Computed values

1. the aqueous oxidation of the Si-Si bond of Si(OH)-Si at a corner of a ten-atom cage cut from silicon and capped with H, as on a (111) face (a cluster model of silicon) by ClO⁻, 3 further explicit waters, etchant at 1 mol/L, one-step oxidation: LC-ωPBE-D3(BJ)/SMD//B3LYP-D4 (remark: this method missed its lab check; the change with temperature is unreliable; only the oxidant's O transfer was searched, and its Cl transfer may be much faster) log10 of the per-bond transition state theory rate in s⁻¹ at 80 °C in 1 M etchant 4.1
2. free-standing (111) slab of polar orthorhombic (Pca21) Hf0.5Zr0.5O2 with 6 cation layers, polar axis c, Hf and Zr in alternate planes, with 1 × (OH⁻ added on the positive face and H⁺ added on the negative face), doped with 1 Ge for Hf per 45 Å² cell, dopants in the outermost cation layer at the polarization's positive face: r²SCAN+rVV10 (remark: not checked against measurements) solution energy E_sol of Ge from rutile-type GeO2, with release of monoclinic HfO2 0.425 eV per Ge
3. bare monoclinic ZrO2(001), surface Zr atom (bonded to 4 O, and to Cl of the adsorbate; 0.9 Å below the adsorbate-free surface's top heavy atom) beside reacted SiMe3Cl (split into C3H9Si (on O) and Cl (on Zr)), coverage 0.93 per nm²: r²SCAN+rVV10 (remark: the surface is metastable, as it has a lower form; other products may be lower) length of the shortest zirconium–oxygen bond 1.92 Å, longest Zr–O bond length 2.13 Å, d(Zr–Cl_ads) 2.48 Å
4. interstitial hydrogen near the SiO2/Ge(001) heterointerface, 7.2 Å on the Ge side of interface 2, coordinated by 2 Ge at charge +1 and by 1 Ge at charge -1: HISS (remark: one site in one model; shallow levels aren't counted) stable defect charge at E_F − E_V = 0, with E_V that of Ge 1 e, q(E_F = E_C), Ge -1 e
5. cobalt on Ru sites in the RuAl(110) / N-terminated TiN(111) coincidence interface, solute coverage 1 atom per 1.64 nm², 13:21 coincidence cell, 11.3° rotation, TiN strained 1.7% and -1.2%: r2SCAN (remark: this method missed its lab check; an idealized interface, with no sites tried inside the TiN; may not be fully relaxed; the host has moments that may be an artifact) change in ideal work of separation per segregant atom, Rice-Wang thermodynamic model, segregant on the RuAl fracture surface (negative if embrittling) 0.38 eV, W_sep(segregated) − W_sep(clean) per unit area, solute on the RuAl fracture surface 0.04 J/m²
6. hydrogen-terminated silicon (110) surface (one H per topmost atom) after uptake of 3.2 HF per square nanometer, recoil ejection of SiH2F from the surface, recoil group: whole SiH2F, direction: outward normal, surface attachment: 1 Si-Si bond, depth of group's Si below highest atom: 0.95 Å, cell: 1.25 nm², temperature: 0 K: r2SCAN (remark: this method missed its lab check on differences between elements' cohesive energies) energy cost of removing a neutral SiH2F group with both fragment and surface held rigid 3.03 eV
7. aqueous [WOF4(OH)]²⁻, octahedral, doublet: B3LYP-D4/C-PCM with 12 explicit outer waters mean bond length ⟨W–F⟩ 2.025 Å, average W–O(oxo) bond length 1.730 Å, average W–O distance to the hydroxo ligands 1.998 Å, total number of HBs donated to the outer solvating waters 1, number of hydrogen bonds accepted from outer-sphere water molecules 9
8. GaN(0001) surface with OH on three out of every four top Ga atoms and H2O on the fourth, reaction O-H* + TiCl4 → O-TiCl3* + HCl (first ligand exchange), surface cell area 1.05 nm²: HSE06-D3(BJ)//r²SCAN+rVV10 (remark: not checked against measurements; the polar slab has an unscreened field) E(separated products, best site found) − E(separated reactants) -1.42 eV